SrLa2S2F4 (I4/mmm) (-1% biaxial strain in the (001) plane) was studied in r²SCAN (remark: without LO-TO splitting), where its highest zone-center phonon equals 384 cm⁻¹.